DFT results

DFT-PBE run on NaLiNb2S6 [R3] finished: orientationally averaged effective hole mass (harmonic average) = 1.249 m0
DFT-PBEsol run on potassium lanthanum tin oxide (KLaSn2O6) [P4/mmm], +2% uniaxial strain along [001], other dimensions held (remark: doubtful) finished: orientationally averaged effective hole mass (harmonic average) = 2.082 m0, elastic strain energy = 4.666 meV/atom
DFT-PBE run on NaKGeF6 [F-43m] (remark: doubtful) finished: orientationally averaged effective hole mass (harmonic average) = 4.891 m0
mBJ run on Zn7S4Se3 [R3m], +1.6% biaxial strain in the (0001) plane finished: orientationally averaged effective hole mass (harmonic average) = 0.591 m0
DFT-r2SCAN run on tantalum niobium oxide (TaNbO5) [Pm], +2% biaxial strain in the (001) plane, other dimensions held (remark: doubtful) finished: orientationally averaged effective hole mass (harmonic average) = 2.217 m0
DFT-PBEsol run on Ga3AlN4 [P3m1], +0.5% biaxial strain in the (10-10) plane finished: orientationally averaged effective hole mass (harmonic average) = 0.523 m0, elastic strain energy = 0.659 meV/atom, average in-plane stress (tensile positive) = 1.928 GPa
PBE+U run on Ag2TaNbO6 [R3] finished: orientationally averaged effective hole mass (harmonic average) = 1.821 m0
DFT-r2SCAN run on Ge2SSe [Pmn21] finished: orientationally averaged effective hole mass (harmonic average) = 0.297 m0
DFT-PBE run on barium strontium hafnium oxide (BaSrHf2O6) [Pmm2] (remark: doubtful) finished: orientationally averaged effective hole mass (harmonic average) = 1.268 m0
DFT-PBEsol run on Ga3AlAs4 [Pmm2] finished: orientationally averaged effective hole mass (harmonic average) = 0.113 m0
DFT-PBE run on SnSiC2 [P-4m2], -1.6% uniaxial strain along [100] finished: orientationally averaged effective hole mass (harmonic average) = 0.376 m0, elastic strain energy = 3.564 meV/atom, uniaxial normal stress (compression negative) = -5.262 GPa
DFT-r2SCAN run on BaSnP2O8 [C2/m], -4.5% uniaxial strain along [010] (remark: doubtful) finished: orientationally averaged effective hole mass (harmonic average) = 1.946 m0
PBE+D3(BJ) run on Ga4Al4P7As [P3m1], +1% uniaxial strain along [0001], other dimensions held finished: orientationally averaged effective hole mass (harmonic average) = 0.285 m0
DFT-PBEsol run on indium gallium aluminum nitride (In2Ga2AlN5) [Imm2] finished: orientationally averaged effective hole mass (harmonic average) = 0.269 m0
DFT-PBE run on Ga4Al2P3Sb3 [P-4m2] (remark: doubtful: the gap is so narrow that the bands may be inverted) finished: orientationally averaged effective hole mass (harmonic average) = 0.096 m0
DFT-r2SCAN run on GeSi3O8 [Fmm2], at 3 GPa (remark: doubtful) finished: orientationally averaged effective hole mass (harmonic average) = 1.629 m0
rev-vdW-DF2 run on GeSn2S3Se3 [Cm], on the lattice of ZrSn2S3Se3 finished: orientationally averaged effective hole mass (harmonic average) = 1.200 m0
mBJ run on In2GaBAs4 [I-4] finished: orientationally averaged effective hole mass (harmonic average) = 0.180 m0
DFT-PBE run on yttrium scandium indium nitride (Y2ScInN4) [I-4m2] finished: orientationally averaged effective hole mass (harmonic average) = 0.409 m0
PW91 run on tin silicide (Sn3Si5) [C2/c] finished: orientationally averaged effective hole mass (harmonic average) = 0.158 m0
PBE+U run on BaSrTi2O6 [R3m], +2% biaxial strain in the (0001) plane finished: orientationally averaged effective hole mass (harmonic average) = 1.240 m0
DFT-PBE run on indium gallium yttrium nitride (InGaY2N4) [P-42m] finished: orientationally averaged effective hole mass (harmonic average) = 1.779 m0, Hill-averaged shear modulus G_H = 36.22 GPa, Hill-averaged Young's modulus = 98.67 GPa, single-crystal elastic constant C11 = 151.3 GPa, single-crystal elastic constant C12 = 107.2 GPa
PBE+D3(BJ) run on In2SeS [P3m1], at 4.5 GPa finished: orientationally averaged effective hole mass (harmonic average) = 0.308 m0
DFT-PBE run on HfZrGe2O8 [Pm] finished: orientationally averaged effective hole mass (harmonic average) = 2.886 m0